Computed values

| compound | symmetry | system | method | remark | result |
|---|---|---|---|---|---|
| Co<sub>5</sub>PdNi<sub>2</sub> | R3m | - | SevenNet-l3i5 (machine-learned potential) | without LO-TO splitting | highest zone-center phonon 332 cm⁻¹ |
| NiCu<sub>3</sub>Al<sub>8</sub> | C222 | under 12 GPa | MACE-MPA-0 (machine-learned potential) | - | volume 13.3 Å³ per atom |
| C<sub>10</sub>H<sub>4</sub>F<sub>2</sub>O<sub>2</sub>Se | Pnma | - | r²SCAN+rVV10 | - | calculated band gap 3.39 eV |
| Cu3BiSe4 | C2/m | - | PET-OMAD-S (machine-learned potential) | - | formation energy -0.12 eV per atom |
| In<sub>7</sub>As<sub>4</sub>Sb<sub>3</sub> | R3 | - | r2SCAN meta-GGA | - | lattice constant a 11.78 Å; lattice constant c 10.91 Å; density 5.575 g/cm³; mean distance to the nearest neighbour 2.690 Å |
| YSc<sub>2</sub>Si<sub>4</sub> | Immm | - | DFT (PBEsol) | - | calculated band gap 0.00 eV |
| Co<sub>4</sub>IrPtNi<sub>2</sub>Al<sub>8</sub> | Fmm2 | - | MACE-MPA-0 (machine-learned potential) | - | bulk modulus 192 GPa |
| C<sub>2</sub>H<sub>6</sub>Cl<sub>5</sub>TaTe | Cmc2<sub>1</sub> | - | r²SCAN+D3(BJ) | - | calculated band gap 2.07 eV |
| vacancy-ordered double perovskite Rb2SeBr6 | Fm-3m | - | TASK | - | electron effective mass 0.58 electron masses |
| Cd<sub>3</sub>ZnS<sub>4</sub> | P-43m | - | Stillinger-Weber (force field) | - | volume 23.5 Å³ per atom |
| Ru<sub>3</sub>Co<sub>2</sub>Al<sub>5</sub> | R-3m | - | DFT (PBEsol) | - | volume 12.5 Å³ per atom |
| Pu<sub>2</sub>Rh<sub>2</sub>In | P4/mbm | - | PET-OMat-S (machine-learned potential) | - | volume 21.1 Å³ per atom |
| La2Mn2CSi2 | C2/m | - | TM | doubtful: the average over energy may be far from the value at the Fermi level itself, and can even change the other way | density of states within about 0.2 eV of the Fermi level 0.846 states/eV per atom |
| TaTi<sub>2</sub>SiC<sub>4</sub> | P3m1 | - | HISS | - | calculated band gap 0.00 eV |
| L12 TaRh<sub>3</sub> | - | - | r2SCAN meta-GGA | - | density of states within about 0.2 eV of the Fermi level 0.494 states/eV per atom; mean Fermi velocity 5.572 10⁵ m/s; shear modulus (Hill average) 163.2 GPa; Young's modulus (Hill average) 411.4 GPa; elastic constant C11 445.3 GPa; elastic constant C12 207.2 GPa |
| ZrNiGe<sub>2</sub> | P4/nmm | - | DFT (PBEsol) | - | formation energy -0.66 eV per atom |